Simulation summary

1. BiSc₅Sb₃Te (space group Cm): GAM (remark: doubtful: it includes the strain energy of another functional's geometry) formation energy from the elements -0.39 eV/atom
2. Rh₂K₂Se₃S (space group Cm): DFT (PBEsol) formation energy from the elements -0.75 eV/atom
3. CrMoW₂C₄ (space group P6̄2m): hybrid DFT (HSE06) (remark: doubtful: it includes the strain energy of another functional's geometry) formation energy from the elements 0.17 eV/atom
4. ordered Cd₀.₂Zn₀.₈O (space group I4̄): DFT (r2SCAN) formation energy from the elements -1.55 eV/atom
5. Ga₄SeS₃Te₂ (space group Cm): DFT (r2SCAN) formation energy from the elements -0.68 eV/atom
6. Ba₄Rb₃CsAs₂Sb₂ (space group I4mm): PET-OMat-S (machine-learned potential) formation energy from the elements -0.72 eV/atom
7. Sr₃Na₃AsPSb (space group P6̄): DFT (PBEsol) formation energy from the elements -0.83 eV/atom
8. ZrMn6AlSn5 (space group P-6m2): BEEF-vdW (remark: doubtful: it includes the strain energy of another functional's geometry) formation energy from the elements -0.10 eV/atom
9. Mg2RhSi (space group P63/mmc): hybrid DFT (HSE06) (remark: doubtful: it includes the strain energy of another functional's geometry) formation energy from the elements -0.66 eV/atom
10. ZnSc₆Sb₂ (space group P6̄2m): SG4 formation energy from the elements -0.62 eV/atom
11. GaPtCoTi (space group I4̄m2): PET-OMat-S (machine-learned potential) formation energy from the elements -0.66 eV/atom
12. Y₃Mg₂ (space group P4/mmm): BEEF-vdW (remark: doubtful: it includes the strain energy of another functional's geometry) formation energy from the elements -0.07 eV/atom
13. Bi₃SbGa₂Te₉ (space group Cm), atomically thin sheet, 1 layer: PET-MAD-S 1.6 (machine-learned potential) (remark: doubtful: it includes the strain energy of another functional's geometry) formation energy from the elements -0.22 eV/atom
14. Mo₂Ti₃ (space group R3̄m): WC (remark: doubtful: it includes the strain energy of another functional's geometry) formation energy from the elements -0.12 eV/atom
15. MoBaF₆ (space group R3̄): BEEF-vdW (remark: doubtful: it includes the strain energy of another functional's geometry) formation energy from the elements -3.12 eV/atom
16. Ga₂SbS₄ (space group I4/m): AM05 (remark: doubtful: it includes the strain energy of another functional's geometry) formation energy from the elements -0.41 eV/atom
17. Ag₃TeS₃F (space group R3m): DFT-LDA (remark: doubtful: it includes the strain energy of another functional's geometry) formation energy from the elements -0.30 eV/atom
18. CuHfSc (space group I4mm): DFT (r2SCAN) formation energy from the elements -0.09 eV/atom
19. La₂SbSe (space group R3̄m): SevenNet-0 (machine-learned potential) formation energy from the elements -1.66 eV/atom
20. Ag5Sn (space group Cmmm): DFT-LDA (remark: doubtful: it includes the strain energy of another functional's geometry) formation energy from the elements 0.02 eV/atom
21. Ru₄TiGe₃ (space group I4/mmm): DFT (r2SCAN) formation energy from the elements -0.47 eV/atom
22. Ga₆P₅Sb (space group Cm): r2SCAN+rVV10 formation energy from the elements -0.29 eV/atom
23. Zn₅MnZr₂Hf₄ (space group Cm): SevenNet-0 (machine-learned potential) formation energy from the elements -0.22 eV/atom
24. CuMg₃S₂Te₂ (space group C2): hybrid DFT (HSE06) (remark: doubtful: it includes the strain energy of another functional's geometry) formation energy from the elements -0.91 eV/atom